Computed values

CuLaNiSi₂(100) surface [P4/nmm, #129], d_slab = 6.1 Å / r²SCAN / work function 3.80 eV
PbSe₂Zn [P4/mmm, #123] / r²SCAN / refractive index at 193 nm 1.115 / extinction coefficient at 193 nm 1.728
Fr₂I₅Tl₃ [C2/m, #12] / r²SCAN (remark: doubtful) / hole mass (harmonic mean over directions) 0.960 m_e
YbH2O2Cl [P21/m], (010) surface, 5.3 Å film / HSE (remark: doubtful: it includes the strain energy of another functional's geometry) / surface energy 0.50 J/m2
Al₂Pd₂Zn₃(100) surface [C2/m, #12], d_slab = 8.7 Å / DFT-LDA / density of states within about 0.2 eV of the Fermi level 0.381 states/eV per atom
Cr4AgZnSe8 [I-4m2], Bi substituting for Se (next to 1 Ag and 3 Cr), 1 in 16 / HISS / net spin moment of the cell 25.01 μB / largest spin moment on one atom 3.351 μB
stannite Cu2CdSiTe4 [I-42m], As substituting for Cd, 1 in 4 / r2SCAN+D3(BJ)-ATM / substitution energy 2.32 eV
AsPSb₂Zr₄ [P3̄m1, #164] / HSE (remark: doubtful: it includes the strain energy of another functional's geometry) / formation energy -1.24 eV/atom